First-principles data

* one Cl atom replacing one O atom in a-InGaZnO4 cooled at a rate of 3 K ps⁻¹, site average: HSE06 + transition-state theory with r2SCAN prefactors (remark: a learned potential made the glass; not checked against measurements; a lower hop is often missed; one hop doesn't show how mobile it is) log10(rate/s⁻¹) of the lowest-barrier Cl hop to a new site, q = +1, T = 100 °C -16.1, log10(rate/s⁻¹) of the lowest-barrier Cl hop to a new site, q = +1, T = 250 °C -7.7, log10(rate/s⁻¹) of the lowest-barrier Cl hop to a new site, q = +1, T = 400 °C -3.0